Simulation summary

According to rev-vdW-DF2, the band of the rock of CH3 bonded to Si (mixed with the antisymmetric Si-C stretch of CH3 bonded to Si; the 3rd highest in wavenumber of 3 such; one mode per cell) at the reacting site before the step O-SiMe3* + WF6 → O-WF5* + SiMe3F (earlier: SiMe3(NMe2) binds at O-H and loses NMe2 as HNMe2) on α-cristobalite SiO2(101) slab bearing 4.9 single silanols (≡Si-OH) per square nanometer of surface (slab model with a cell area of 1.6 nm²) (remark: not checked against measurements) has an infrared band strength per cell for out-of-plane polarisation of 0.8 km/mol.